Simulation summary

[PBE] SnSi3C2Ge2 in P3m1, neutral Ge vacancy (site 1 of 2), 32-atom cell, from the pure elements (remark: doubtful: it includes the strain energy of another functional's geometry): formation energy = 0.51 eV